Relaxed structures from a DFT study of Ga on B's site at the coherent twin boundary on (111) in BP (F-43m); a rotation twin

They can include metastable forms, forms that only their symmetry keeps from distorting, and reference structures, such as a clean host or a free molecule. Many lattices were held, and may come from another functional. Learned potentials proposed many of the starting structures, and made any amorphous part.

A periodic cell with the fault and a point defect at one site (167 B, 1 Ga and 168 P atoms), relaxed in r2SCAN:
336
Lattice="9.6139 -5.5506 0 0 11.1011 0 0 0 36.678" pbc="T T T"
P 4.798 -2.77 1.915
P 8.009 -2.774 1.923
P -0.001 0.001 1.93
P 3.206 0.002 1.923
P 6.409 0.001 1.927
P 1.604 2.776 1.923
P 4.814 2.78 1.915
P 8.012 2.774 1.923
P 0 5.542 1.916
P 3.204 5.551 1.927
P 6.407 5.553 1.923
P 1.601 8.324 1.923
B 6.395 -3.692 2.561
B 1.603 -0.925 2.581
B 4.805 -0.923 2.579
B 8.011 -0.927 2.579
B -0.001 1.852 2.582
B 3.218 1.859 2.56
B 6.411 1.851 2.579
B 1.602 4.624 2.579
B 4.808 4.628 2.579
B 8.01 4.626 2.582
B -0.001 7.386 2.56
B 3.202 7.402 2.579
P 6.388 -3.688 4.511
P 1.605 -0.927 4.545
P 4.805 -0.921 4.543
P 8.009 -0.928 4.543
P -0.001 1.855 4.545
P 3.224 1.862 4.511
P 6.412 1.85 4.543
P 1.604 4.623 4.543
P 4.808 4.629 4.543
P 8.007 4.624 4.545
P -0.001 7.378 4.511
P 3.2 7.401 4.543
B 7.977 -4.605 5.158
B 3.205 -1.85 5.201
B 6.403 -1.846 5.197
B 1.635 0.945 5.158
B 4.812 0.929 5.197
B 8.01 0.919 5.197
B -0.001 3.702 5.201
B 3.209 3.705 5.197
B 6.407 3.7 5.201
B 1.602 6.47 5.197
B 4.8 6.479 5.197
B -0.001 9.213 5.158
P 7.824 -4.517 7.093
P 1.787 1.033 7.093
P 9.613 3.487 7.093
P 3.2 -1.848 7.166
P 6.384 -1.822 7.167
P 4.841 0.933 7.167
P 7.999 0.891 7.167
P -0.001 3.697 7.166
P 3.227 3.728 7.167
P 6.411 3.703 7.166
P 1.613 6.442 7.167
P 4.77 6.483 7.167
Ga 9.613 -5.55 7.84
B 4.799 -2.77 7.825
B 7.973 -2.728 7.823
B 3.262 0.01 7.823
B 6.408 0.001 7.824
B 7.99 2.72 7.823
B 1.639 2.822 7.823
B 4.813 2.78 7.825
B -0.001 5.543 7.825
B 3.204 5.551 7.824
B 6.35 5.561 7.823
B 1.622 8.271 7.823
P 4.804 -2.774 9.814
P 8.005 -2.774 9.818
P 3.207 0.005 9.818
P 6.408 0.001 9.816
P 1.607 2.777 9.818
P 4.808 2.777 9.814
P 8.013 2.771 9.818
P -0.001 5.549 9.814
P 3.204 5.551 9.816
P 6.405 5.556 9.818
P 1.599 8.321 9.818
P 9.613 -5.55 10.05
B 7.984 -4.61 10.531
B 9.613 -1.85 10.473
B 3.203 -1.849 10.473
B 6.406 -1.849 10.48
B 1.628 0.941 10.531
B 4.808 0.928 10.48
B 8.012 0.923 10.48
B 3.206 3.701 10.48
B 6.409 3.701 10.473
B 1.601 6.474 10.48
B 4.804 6.478 10.48
B -0.001 9.221 10.531
P 3.203 -1.849 12.438
P 6.406 -1.848 12.443
P 4.809 0.928 12.443
P 8.012 0.922 12.443
P 0 3.7 12.438
P 3.207 3.702 12.443
P 6.41 3.701 12.438
P 1.601 6.473 12.443
P 4.804 6.479 12.443
P 7.989 -4.612 12.475
P 1.623 0.938 12.475
P -0.001 9.227 12.475
B 6.395 -3.692 13.116
B 1.605 -0.926 13.103
B 4.805 -0.923 13.094
B 8.01 -0.927 13.094
B -0.001 1.854 13.103
B 3.217 1.859 13.116
B 6.411 1.851 13.094
B 1.603 4.624 13.094
B 4.808 4.628 13.094
B 8.008 4.624 13.103
B -0.001 7.386 13.116
B 3.202 7.402 13.094
P 6.401 -3.695 15.07
P 1.604 -0.926 15.063
P 4.806 -0.924 15.058
P 8.011 -0.926 15.058
P 0 1.853 15.063
P 3.212 1.855 15.07
P 6.41 1.851 15.058
P 1.602 4.625 15.058
P 4.808 4.627 15.058
P 8.01 4.625 15.063
P 0 7.392 15.07
P 3.203 7.402 15.058
B 4.802 -2.772 15.718
B 8.01 -2.774 15.715
B 0 0 15.712
B 3.206 0.001 15.715
B 6.409 0 15.71
B 1.604 2.777 15.715
B 4.812 2.778 15.718
B 8.011 2.774 15.715
B 0 5.545 15.718
B 3.204 5.551 15.71
B 6.407 5.552 15.715
B 1.602 8.324 15.715
P 4.804 -2.773 17.676
P 8.011 -2.774 17.675
P 0 0 17.673
P 3.206 0.001 17.675
P 6.409 0 17.672
P 1.603 2.776 17.675
P 4.81 2.777 17.676
P 8.012 2.775 17.675
P 0 5.548 17.676
P 3.205 5.551 17.672
P 6.409 5.551 17.675
P 1.603 8.326 17.675
B 8.012 -4.625 18.326
B 3.204 -1.849 18.329
B 6.409 -1.849 18.326
B 1.603 0.926 18.326
B 4.808 0.926 18.326
B 8.012 0.924 18.326
B 0 3.699 18.329
B 3.206 3.701 18.327
B 6.411 3.702 18.329
B 1.602 6.475 18.326
B 4.806 6.477 18.326
B 0 9.251 18.326
P 8.012 -4.625 20.287
P 3.204 -1.849 20.288
P 6.409 -1.849 20.287
P 1.603 0.926 20.287
P 4.808 0.926 20.287
P 8.012 0.925 20.287
P 0.001 3.7 20.288
P 3.205 3.701 20.287
P 6.41 3.701 20.288
P 1.603 6.476 20.287
P 4.807 6.476 20.287
P 0.001 9.251 20.287
B 6.409 -3.7 20.939
B 1.602 -0.924 20.94
B 4.807 -0.924 20.94
B 8.012 -0.925 20.94
B 0 1.85 20.94
B 3.205 1.851 20.939
B 6.41 1.851 20.94
B 1.603 4.626 20.94
B 4.807 4.626 20.94
B 8.012 4.626 20.94
B 0 7.401 20.939
B 3.205 7.401 20.94
P 6.41 -3.7 22.899
P 1.603 -0.924 22.9
P 4.808 -0.925 22.9
P 8.012 -0.925 22.9
P 0.001 1.85 22.9
P 3.205 1.851 22.899
P 6.41 1.85 22.9
P 1.603 4.626 22.9
P 4.808 4.626 22.9
P 8.013 4.626 22.9
P 0.001 7.401 22.899
P 3.205 7.401 22.9
B 4.808 -2.775 23.552
B 8.012 -2.775 23.552
B 0.001 0 23.553
B 3.205 0 23.552
B 6.41 0 23.552
B 1.603 2.776 23.552
B 4.808 2.776 23.552
B 8.012 2.776 23.552
B 0.001 5.551 23.552
B 3.205 5.551 23.552
B 6.41 5.551 23.552
B 1.603 8.326 23.552
P 4.808 -2.775 25.511
P 8.013 -2.775 25.511
P 0.001 0 25.512
P 3.206 0 25.511
P 6.41 0 25.511
P 1.603 2.776 25.511
P 4.808 2.776 25.511
P 8.012 2.776 25.511
P 0.001 5.551 25.511
P 3.206 5.551 25.511
P 6.41 5.551 25.511
P 1.603 8.326 25.511
B 8.012 -4.625 26.165
B 3.206 -1.85 26.165
B 6.41 -1.85 26.165
B 1.603 0.926 26.165
B 4.808 0.925 26.165
B 8.012 0.925 26.165
B 0.001 3.701 26.165
B 3.206 3.701 26.165
B 6.41 3.701 26.165
B 1.603 6.476 26.165
B 4.808 6.476 26.165
B 0.001 9.251 26.165
P 8.012 -4.625 28.148
P 3.205 -1.85 28.148
P 6.41 -1.85 28.148
P 1.603 0.925 28.148
P 4.808 0.925 28.148
P 8.012 0.925 28.148
P 0.001 3.701 28.148
P 3.205 3.701 28.148
P 6.41 3.701 28.148
P 1.603 6.476 28.148
P 4.808 6.476 28.148
P 0.001 9.251 28.148
B 4.808 -2.775 28.806
B 8.012 -2.775 28.806
B 0.001 0 28.805
B 3.206 0 28.806
B 6.41 0 28.805
B 1.603 2.776 28.806
B 4.808 2.776 28.806
B 8.012 2.776 28.806
B 0.001 5.551 28.806
B 3.205 5.551 28.805
B 6.41 5.551 28.806
B 1.603 8.326 28.806
P 4.807 -2.775 30.763
P 8.012 -2.775 30.763
P 0.001 0 30.761
P 3.205 0 30.763
P 6.41 0 30.762
P 1.603 2.776 30.763
P 4.807 2.776 30.763
P 8.012 2.776 30.763
P 0 5.551 30.763
P 3.205 5.551 30.762
P 6.41 5.551 30.763
P 1.603 8.326 30.763
B 6.41 -3.7 31.415
B 1.602 -0.924 31.415
B 4.808 -0.925 31.415
B 8.012 -0.925 31.415
B 0.001 1.85 31.415
B 3.205 1.851 31.415
B 6.41 1.85 31.415
B 1.603 4.626 31.415
B 4.807 4.626 31.415
B 8.013 4.626 31.414
B 0.001 7.401 31.416
B 3.205 7.401 31.415
P 6.409 -3.7 33.376
P 1.602 -0.924 33.374
P 4.807 -0.924 33.375
P 8.011 -0.925 33.375
P 0 1.85 33.374
P 3.205 1.851 33.376
P 6.41 1.851 33.375
P 1.603 4.626 33.375
P 4.807 4.626 33.375
P 8.013 4.626 33.374
P 0 7.401 33.376
P 3.205 7.401 33.375
B 8.012 -4.625 34.028
B 3.204 -1.849 34.025
B 6.409 -1.849 34.028
B 1.602 0.925 34.029
B 4.807 0.926 34.028
B 8.012 0.925 34.028
B 0 3.7 34.025
B 3.205 3.701 34.028
B 6.411 3.702 34.025
B 1.603 6.476 34.028
B 4.807 6.476 34.028
B 0 9.252 34.028
P 8.012 -4.625 35.989
P 3.202 -1.848 35.984
P 6.408 -1.849 35.988
P 1.602 0.926 35.99
P 4.808 0.926 35.988
P 8.011 0.925 35.988
P 0 3.699 35.984
P 3.205 3.701 35.988
P 6.411 3.702 35.984
P 1.602 6.475 35.988
P 4.806 6.477 35.988
P 0 9.252 35.99
B 4.802 -2.772 36.636
B 8.012 -2.775 36.641
B 0 0.001 36.645
B 3.204 0 36.641
B 6.409 0 36.643
B 1.602 2.776 36.641
B 4.812 2.779 36.636
B 8.011 2.776 36.641
B 0 5.546 36.636
B 3.205 5.551 36.643
B 6.409 5.551 36.641
B 1.602 8.327 36.641

A periodic cell with the fault and a point defect at one site (167 B, 1 Ga and 168 P atoms), relaxed in r2SCAN:
336
Lattice="9.6139 -5.5506 0 0 11.1011 0 0 0 36.678" pbc="T T T"
P 8.009 -2.775 1.927
P 3.203 0 1.928
P 6.407 0.001 1.924
P 9.612 -0.001 1.924
P 1.601 2.775 1.928
P 4.805 2.775 1.927
P 8.011 2.775 1.924
P 3.203 5.549 1.924
P 6.408 5.551 1.924
P 9.612 5.55 1.928
P 1.601 8.325 1.927
P 4.804 8.325 1.924
B 9.612 -3.701 2.582
B 4.806 -0.926 2.578
B 8.007 -0.924 2.576
B 3.203 1.85 2.582
B 9.612 1.847 2.576
B 6.41 1.851 2.576
B 1.601 4.626 2.578
B 4.807 4.626 2.576
B 8.009 4.625 2.578
B 3.203 7.398 2.576
B 6.405 7.402 2.576
B 1.601 10.176 2.582
P 9.611 -3.701 4.544
P 4.806 -0.927 4.538
P 8.006 -0.924 4.535
P 3.204 1.85 4.544
P 9.612 1.845 4.535
P 6.411 1.852 4.535
P 1.6 4.626 4.538
P 4.809 4.627 4.535
P 8.008 4.624 4.538
P 3.202 7.396 4.535
P 6.404 7.402 4.535
P 1.6 10.174 4.544
B 6.407 -1.851 5.195
B 9.606 -1.845 5.185
B 1.6 0.924 5.205
B 4.813 0.927 5.185
B 8.01 0.924 5.192
B 3.209 3.705 5.186
B 6.407 3.7 5.195
B 9.61 3.691 5.186
B 1.6 6.474 5.195
B 4.805 6.475 5.192
B 8.001 6.477 5.186
B 3.205 9.242 5.185
P 9.604 -1.839 7.14
P 4.82 0.924 7.14
P 3.21 3.712 7.14
P 9.605 3.686 7.14
P 7.995 6.475 7.14
P 3.21 9.237 7.14
P 6.41 -1.852 7.159
P 1.6 0.924 7.172
P 8.01 0.924 7.154
P 6.405 3.698 7.159
P 1.6 6.477 7.159
P 4.805 6.475 7.154
B 8.013 -2.778 7.81
B 3.236 -0.02 7.772
B 6.416 -0.002 7.817
B 9.609 0.006 7.817
B 1.6 2.812 7.772
B 4.801 2.772 7.81
B 8.004 2.768 7.817
B 6.399 5.548 7.817
B 9.579 5.53 7.772
B 3.206 5.557 7.817
B 1.6 8.329 7.81
B 4.81 8.318 7.817
P 3.394 -0.111 9.726
P 1.601 2.994 9.726
P 9.423 5.44 9.727
P 8.013 -2.778 9.8
P 6.445 -0.004 9.81
P 9.597 0.033 9.81
P 7.988 2.745 9.81
P 4.802 2.773 9.8
P 6.371 5.546 9.81
P 3.219 5.583 9.81
P 1.601 8.328 9.8
P 4.827 8.295 9.81
B 6.414 -1.855 10.467
B 9.589 -1.798 10.465
Ga 1.602 0.925 10.472
B 4.863 0.918 10.465
B 8.01 0.924 10.474
B 6.401 3.696 10.467
B 9.578 3.653 10.465
B 3.226 3.752 10.465
B 1.601 6.482 10.467
B 4.805 6.475 10.474
B 7.952 6.469 10.465
B 3.237 9.203 10.465
P 3.208 -1.852 12.435
P 6.412 -1.853 12.432
P 4.809 0.921 12.436
P 8.01 0.925 12.437
P 0 3.705 12.435
P 3.202 3.704 12.436
P 6.404 3.697 12.432
P 9.608 3.699 12.436
P 1.601 6.48 12.432
P 4.806 6.475 12.437
P 8.007 6.472 12.436
P 1.601 0.925 12.667
B 9.585 -3.685 13.143
B 4.81 -0.928 13.09
B 8.011 -0.925 13.093
B 6.407 1.849 13.093
B 3.23 1.865 13.143
B 9.612 1.85 13.093
B 1.601 4.63 13.09
B 4.805 4.625 13.093
B 8.006 4.623 13.09
B 3.204 7.401 13.093
B 6.408 7.4 13.093
B 1.601 10.144 13.143
P 6.408 -3.699 15.059
P 9.591 -3.688 15.089
P 4.808 -0.926 15.056
P 8.009 -0.925 15.059
P 3.227 1.863 15.089
P 6.41 1.852 15.059
P 1.602 4.627 15.056
P 4.808 4.626 15.059
P 8.01 4.625 15.056
P 0 7.399 15.059
P 3.204 7.399 15.059
P 1.602 10.15 15.089
B 7.998 -2.768 15.734
B 3.207 -0.002 15.717
B 6.408 0.001 15.711
B 9.612 -0.001 15.711
B 1.602 2.779 15.717
B 4.819 2.783 15.734
B 8.012 2.775 15.711
B 3.205 5.55 15.711
B 9.61 5.549 15.718
B 6.409 5.552 15.711
B 1.602 8.311 15.733
B 4.805 8.325 15.711
P 4.807 -2.774 17.675
P 8.004 -2.77 17.687
P 3.207 0 17.678
P 6.409 0.001 17.675
P 1.603 2.778 17.678
P 4.815 2.78 17.687
P 8.013 2.776 17.675
P 0 5.551 17.675
P 3.205 5.551 17.675
P 6.41 5.552 17.675
P 9.612 5.55 17.678
P 1.603 8.318 17.687
B 8.01 -4.624 18.331
B 3.205 -1.851 18.331
B 6.405 -1.847 18.335
B 9.613 -1.849 18.331
B 1.603 0.926 18.328
B 4.809 0.927 18.331
B 8.012 0.926 18.327
B 3.207 3.702 18.331
B 6.414 3.704 18.335
B 1.603 6.471 18.335
B 4.807 6.476 18.327
B 0 9.25 18.331
P 8.012 -4.624 20.291
P 3.206 -1.849 20.291
P 6.408 -1.847 20.293
P 1.604 0.926 20.29
P 4.809 0.926 20.291
P 8.013 0.926 20.289
P 0.001 3.702 20.291
P 3.206 3.702 20.291
P 6.413 3.703 20.293
P 1.604 6.474 20.293
P 4.808 6.477 20.289
P 0.001 9.252 20.291
B 6.41 -3.699 20.943
B 1.603 -0.924 20.943
B 4.807 -0.923 20.946
B 8.012 -0.924 20.943
B 0.001 1.851 20.943
B 3.206 1.852 20.943
B 6.411 1.852 20.943
B 1.604 4.625 20.946
B 4.809 4.627 20.943
B 8.014 4.627 20.946
B 0.001 7.401 20.943
B 3.206 7.401 20.943
P 6.411 -3.699 22.903
P 1.604 -0.923 22.903
P 4.808 -0.923 22.905
P 8.013 -0.923 22.903
P 0.002 1.852 22.903
P 3.206 1.852 22.903
P 6.411 1.852 22.903
P 1.604 4.626 22.905
P 4.809 4.627 22.903
P 8.014 4.628 22.905
P 0.002 7.402 22.903
P 3.207 7.402 22.903
B 4.809 -2.774 23.556
B 8.013 -2.774 23.555
B 0.002 0.002 23.556
B 3.206 0.002 23.557
B 6.411 0.002 23.556
B 1.604 2.776 23.556
B 4.809 2.777 23.555
B 8.014 2.777 23.556
B 0.002 5.552 23.556
B 3.207 5.552 23.556
B 6.411 5.552 23.556
B 1.604 8.327 23.555
P 4.809 -2.773 25.515
P 8.013 -2.773 25.514
P 0.002 0.002 25.515
P 3.206 0.002 25.515
P 6.411 0.002 25.515
P 1.604 2.777 25.515
P 4.809 2.777 25.514
P 8.013 2.777 25.515
P 0.002 5.552 25.515
P 3.207 5.552 25.515
P 6.411 5.553 25.515
P 1.604 8.328 25.514
B 8.013 -4.624 26.169
B 3.206 -1.848 26.169
B 6.411 -1.848 26.168
B 1.604 0.927 26.169
B 4.809 0.927 26.169
B 8.013 0.927 26.169
B 0.002 3.702 26.169
B 3.207 3.702 26.169
B 6.411 3.702 26.168
B 1.604 6.477 26.168
B 4.809 6.477 26.169
B 0.002 9.253 26.169
P 8.013 -4.624 28.152
P 3.206 -1.849 28.152
P 6.411 -1.848 28.152
P 1.604 0.927 28.152
P 4.808 0.927 28.152
P 8.013 0.927 28.152
P 0.001 3.702 28.152
P 3.206 3.702 28.152
P 6.411 3.702 28.152
P 1.604 6.477 28.152
P 4.808 6.477 28.152
P 0.001 9.253 28.152
B 4.809 -2.774 28.81
B 8.013 -2.774 28.809
B 0.002 0.002 28.809
B 3.206 0.002 28.81
B 6.411 0.002 28.81
B 1.604 2.777 28.809
B 4.808 2.777 28.809
B 8.013 2.777 28.809
B 0.002 5.552 28.81
B 3.206 5.552 28.81
B 6.411 5.552 28.81
B 1.604 8.327 28.809
P 4.807 -2.774 30.767
P 8.012 -2.774 30.766
P 0 0.001 30.767
P 3.205 0.001 30.767
P 6.41 0.001 30.767
P 1.603 2.777 30.767
P 4.807 2.777 30.766
P 8.012 2.777 30.767
P 0 5.552 30.767
P 3.205 5.552 30.767
P 6.41 5.552 30.767
P 1.603 8.327 30.766
B 6.41 -3.699 31.419
B 1.603 -0.924 31.419
B 4.808 -0.924 31.419
B 8.012 -0.924 31.419
B 0.001 1.851 31.419
B 3.205 1.851 31.419
B 6.41 1.851 31.419
B 1.603 4.627 31.419
B 4.808 4.627 31.419
B 8.012 4.627 31.419
B 0.001 7.402 31.419
B 3.205 7.402 31.419
P 6.409 -3.7 33.379
P 1.602 -0.924 33.378
P 4.806 -0.924 33.379
P 8.011 -0.925 33.379
P 0 1.851 33.378
P 3.204 1.851 33.378
P 6.409 1.851 33.379
P 1.602 4.626 33.379
P 4.806 4.626 33.379
P 8.011 4.626 33.379
P 0 7.402 33.379
P 3.204 7.402 33.379
B 8.012 -4.625 34.031
B 3.204 -1.849 34.031
B 6.409 -1.85 34.031
B 1.602 0.926 34.031
B 4.806 0.926 34.031
B 8.011 0.926 34.031
B 0 3.701 34.031
B 3.204 3.701 34.031
B 6.409 3.701 34.031
B 1.602 6.476 34.031
B 4.807 6.476 34.031
B 0 9.252 34.031
P 8.011 -4.625 35.991
P 6.408 -1.85 35.991
P 9.613 -1.85 35.991
P 3.203 -1.85 35.991
P 1.601 0.925 35.992
P 4.805 0.925 35.991
P 8.01 0.925 35.99
P 3.203 3.7 35.991
P 6.408 3.7 35.991
P 1.601 6.476 35.991
P 4.806 6.476 35.99
P -0.001 9.251 35.991
B 4.805 -2.775 36.643
B 8.011 -2.775 36.644
B -0.001 0 36.645
B 3.203 0 36.645
B 6.408 0 36.643
B 9.612 0 36.643
B 1.601 2.775 36.645
B 4.806 2.775 36.644
B 8.011 2.776 36.643
B 3.204 5.55 36.643
B 6.409 5.551 36.643
B 1.601 8.326 36.644

A periodic cell with the fault and a point defect at one site (167 B, 1 Ga and 168 P atoms), relaxed in r2SCAN:
336
Lattice="9.6139 -5.5506 0 0 11.1011 0 0 0 36.678" pbc="T T T"
P 7.99 -2.762 1.892
P 3.209 -0.002 1.926
P 6.408 0.004 1.925
P 9.612 -0.002 1.925
P 1.602 2.781 1.926
P 4.828 2.788 1.892
P 8.015 2.776 1.925
P 3.207 5.548 1.925
P 9.61 5.549 1.926
P 6.411 5.554 1.925
P 1.602 8.302 1.892
P 4.803 8.326 1.925
B 9.579 -3.679 2.537
B 3.24 1.871 2.537
B 1.602 10.136 2.537
B 6.403 -3.697 2.58
B 4.808 -0.925 2.583
B 8.006 -0.921 2.58
B 6.415 1.854 2.58
B 1.602 4.628 2.583
B 4.812 4.63 2.58
B 8.01 4.625 2.583
B 0 7.395 2.58
B 3.205 7.395 2.58
P 9.425 -3.59 4.472
P 4.804 -0.923 4.549
P 3.392 1.96 4.471
P 1.601 4.625 4.549
P 8.012 4.628 4.549
P 1.601 9.962 4.472
P 7.988 -0.897 4.552
P 9.601 1.819 4.552
P 6.443 1.858 4.552
P 4.829 4.654 4.552
P 3.215 7.369 4.552
P 6.374 7.408 4.552
B 6.402 -1.845 5.209
B 9.578 -1.802 5.206
Ga 1.602 0.928 5.203
B 4.863 0.933 5.206
B 8.01 0.927 5.207
B 9.59 3.649 5.206
B 3.238 3.748 5.206
B 6.415 3.705 5.209
B 1.601 6.47 5.209
B 4.806 6.477 5.207
B 7.953 6.484 5.206
B 3.226 9.2 5.206
P 8.008 -4.62 7.178
P 6.403 -1.846 7.175
P 9.607 -1.849 7.178
P 4.807 0.931 7.178
P 8.01 0.926 7.174
P 3.208 3.701 7.178
P 6.412 3.704 7.175
P 1.601 6.472 7.175
P 4.805 6.477 7.174
P 0.001 9.249 7.178
P 3.2 9.248 7.178
P 1.6 0.927 7.394
B 8.005 -2.771 7.836
B 6.407 0.004 7.834
B 9.61 0 7.834
B 4.809 2.779 7.836
B 8.012 2.775 7.834
B 3.205 5.551 7.834
B 6.408 5.554 7.834
B 1.6 8.322 7.836
B 4.803 8.326 7.834
B 3.225 -0.012 7.885
B 1.6 2.803 7.884
B 9.589 5.539 7.885
P 8.01 -2.775 9.825
P 6.409 0.001 9.823
P 9.611 0.003 9.823
P 4.804 2.776 9.825
P 8.008 2.774 9.823
P 3.204 5.553 9.823
P 6.405 5.551 9.823
P 1.6 8.327 9.825
P 4.806 8.324 9.823
P 3.22 -0.01 9.857
P 1.6 2.798 9.857
P 9.593 5.541 9.857
B 6.407 -1.85 10.482
B 9.605 -1.842 10.496
B 1.6 0.926 10.492
B 4.814 0.927 10.496
B 8.009 0.926 10.482
B 3.208 3.708 10.496
B 6.407 3.701 10.482
B 9.609 3.692 10.496
B 1.6 6.477 10.482
B 4.805 6.476 10.482
B 8 6.478 10.496
B 3.206 9.243 10.496
P 6.406 -1.85 12.443
P 1.6 0.925 12.448
P 8.01 0.925 12.443
P 6.408 3.701 12.443
P 9.612 3.695 12.45
P 1.6 6.475 12.443
P 4.805 6.475 12.443
P 9.607 -1.847 12.45
P 4.81 0.927 12.45
P 3.207 3.704 12.45
P 8.005 6.478 12.45
P 3.203 9.245 12.45
B 9.61 -3.699 13.099
B 4.805 -0.925 13.098
B 8.006 -0.924 13.1
B 9.612 1.847 13.1
B 3.204 1.851 13.099
B 6.41 1.852 13.1
B 1.6 4.626 13.098
B 4.808 4.627 13.1
B 8.009 4.625 13.098
B 3.203 7.397 13.1
B 6.404 7.402 13.1
B 1.6 10.174 13.099
P 9.612 -3.7 15.059
P 4.806 -0.926 15.058
P 8.009 -0.925 15.059
P 3.204 1.85 15.059
P 9.613 1.848 15.059
P 6.409 1.851 15.06
P 1.601 4.626 15.058
P 4.807 4.626 15.06
P 8.01 4.625 15.058
P 3.203 7.398 15.06
P 6.406 7.401 15.059
P 1.601 10.175 15.059
B 8.009 -2.775 15.711
B 3.203 -0.001 15.71
B 6.407 0 15.712
B 9.612 -0.001 15.712
B 1.601 2.775 15.711
B 4.806 2.775 15.711
B 8.011 2.775 15.712
B 3.204 5.549 15.712
B 9.612 5.55 15.711
B 6.408 5.551 15.712
B 1.601 8.324 15.711
B 4.805 8.325 15.712
P 4.806 -2.776 17.672
P 8.011 -2.776 17.671
P -0.001 0 17.671
P 3.204 0 17.671
P 6.408 0 17.672
P 1.602 2.775 17.671
P 4.806 2.775 17.671
P 8.011 2.775 17.672
P -0.001 5.55 17.672
P 3.204 5.55 17.672
P 6.409 5.55 17.672
P 1.602 8.325 17.671
B 8.011 -4.626 18.324
B 3.204 -1.851 18.324
B 6.409 -1.851 18.324
B 1.602 0.925 18.323
B 4.806 0.925 18.324
B 8.011 0.925 18.324
B -0.001 3.7 18.324
B 3.204 3.7 18.324
B 6.409 3.7 18.324
B 1.602 6.475 18.324
B 4.806 6.475 18.324
B 0 9.251 18.324
P 8.012 -4.625 20.284
P 3.205 -1.85 20.284
P 6.409 -1.85 20.284
P 1.603 0.925 20.283
P 4.807 0.925 20.284
P 8.012 0.925 20.284
P 0 3.7 20.284
P 3.205 3.7 20.284
P 6.409 3.701 20.284
P 1.602 6.476 20.284
P 4.807 6.476 20.284
P 0 9.251 20.284
B 6.409 -3.7 20.936
B 1.603 -0.925 20.936
B 4.807 -0.925 20.936
B 8.012 -0.925 20.936
B 0 1.85 20.936
B 3.205 1.85 20.936
B 6.409 1.85 20.936
B 1.602 4.626 20.936
B 4.807 4.626 20.936
B 8.012 4.626 20.936
B 0 7.401 20.936
B 3.205 7.401 20.936
P 6.41 -3.7 22.896
P 1.603 -0.924 22.896
P 4.808 -0.924 22.896
P 8.012 -0.924 22.896
P 0.001 1.851 22.896
P 3.206 1.851 22.896
P 6.41 1.851 22.896
P 1.603 4.626 22.896
P 4.808 4.626 22.896
P 8.012 4.626 22.896
P 0.001 7.402 22.896
P 3.206 7.402 22.896
B 4.808 -2.775 23.548
B 8.013 -2.775 23.548
B 0.001 0.001 23.548
B 3.206 0.001 23.548
B 6.41 0.001 23.548
B 1.603 2.776 23.548
B 4.808 2.776 23.548
B 8.012 2.776 23.548
B 0.001 5.551 23.548
B 3.205 5.551 23.548
B 6.41 5.551 23.548
B 1.603 8.327 23.548
P 4.808 -2.774 25.507
P 8.013 -2.774 25.507
P 0.001 0.001 25.506
P 3.206 0.001 25.507
P 6.411 0.001 25.507
P 1.604 2.776 25.506
P 4.808 2.776 25.507
P 8.013 2.776 25.507
P 0.002 5.552 25.507
P 3.206 5.552 25.507
P 6.411 5.551 25.507
P 1.604 8.327 25.507
B 8.013 -4.625 26.16
B 3.206 -1.849 26.161
B 6.411 -1.85 26.161
B 1.604 0.926 26.16
B 4.808 0.926 26.161
B 8.013 0.926 26.16
B 0.001 3.701 26.16
B 3.206 3.701 26.161
B 6.41 3.701 26.161
B 1.604 6.477 26.161
B 4.808 6.476 26.16
B 0.001 9.252 26.161
P 8.013 -4.625 28.144
P 3.206 -1.85 28.144
P 6.411 -1.85 28.144
P 1.604 0.926 28.143
P 4.809 0.926 28.144
P 8.013 0.926 28.143
P 0.002 3.701 28.144
P 3.207 3.701 28.144
P 6.411 3.701 28.144
P 1.604 6.477 28.144
P 4.809 6.476 28.143
P 0.002 9.252 28.144
B 4.809 -2.775 28.801
B 8.014 -2.775 28.802
B 0.002 0.001 28.801
B 3.206 0.001 28.801
B 6.411 0 28.801
B 1.604 2.776 28.801
B 4.809 2.776 28.802
B 8.013 2.776 28.801
B 0.002 5.551 28.801
B 3.207 5.551 28.801
B 6.411 5.551 28.801
B 1.604 8.327 28.802
P 4.809 -2.775 30.758
P 8.013 -2.775 30.759
P 0.002 0.001 30.757
P 3.206 0 30.758
P 6.411 0 30.758
P 1.604 2.775 30.757
P 4.809 2.775 30.759
P 8.013 2.775 30.758
P 0.002 5.55 30.758
P 3.207 5.551 30.758
P 6.411 5.551 30.758
P 1.604 8.326 30.759
B 6.411 -3.701 31.411
B 1.604 -0.924 31.411
B 4.807 -0.924 31.408
B 8.014 -0.925 31.411
B 6.411 1.85 31.411
B 0.002 1.85 31.411
B 3.206 1.85 31.411
B 1.604 4.624 31.408
B 4.809 4.626 31.411
B 8.015 4.626 31.408
B 0.002 7.401 31.411
B 3.207 7.401 31.411
P 6.41 -3.7 33.371
P 1.604 -0.925 33.372
P 4.806 -0.924 33.366
P 8.012 -0.925 33.371
P 0.002 1.85 33.372
P 3.206 1.85 33.372
P 6.412 1.85 33.371
P 1.604 4.623 33.366
P 4.81 4.625 33.371
P 8.015 4.626 33.366
P 0.002 7.399 33.371
P 3.206 7.399 33.371
B 8.013 -4.626 34.023
B 3.206 -1.85 34.023
B 6.406 -1.848 34.018
B 1.604 0.925 34.027
B 4.809 0.924 34.023
B 8.013 0.925 34.025
B 0.002 3.7 34.023
B 3.206 3.7 34.023
B 6.416 3.703 34.018
B 1.604 6.47 34.018
B 4.809 6.475 34.025
B 0.001 9.251 34.023
P 8.011 -4.623 35.983
P 9.612 -1.85 35.983
P 6.401 -1.845 35.975
P 1.603 0.925 35.99
P 4.809 0.927 35.983
P 8.012 0.925 35.987
P 3.208 3.7 35.983
P 6.419 3.705 35.975
P 1.603 6.466 35.975
P 4.808 6.476 35.987
P 0.002 9.249 35.983
P 3.204 9.249 35.983
B 4.805 -2.775 36.639
B 7.998 -2.767 36.62
B 0 -0.001 36.641
B 3.207 -0.001 36.641
B 6.409 0.002 36.639
B 1.603 2.777 36.641
B 4.822 2.784 36.62
B 8.015 2.776 36.639
B 0 5.548 36.639
B 3.206 5.548 36.639
B 6.412 5.552 36.639
B 1.603 8.309 36.62
